1. LaZrCo₂Ga₂ in P3̄m1: PBEsol elastic tensor component C33 148.6 GPa, elastic tensor component C44 49.05 GPa, ν_VRH 0.296, vL (polycrystal) 4.736 km s⁻¹, aggregate shear-wave velocity VS 2.551 km s⁻¹, Debye temperature (elastic) 323.1 K
2. BaFeRhP₂ in I4̄m2: HSE06 elastic tensor component C33 131.9 GPa, elastic tensor component C44 44.72 GPa, ν_VRH 0.240, vL (polycrystal) 5.342 km s⁻¹, aggregate shear-wave velocity VS 3.126 km s⁻¹, Debye temperature (elastic) 389.6 K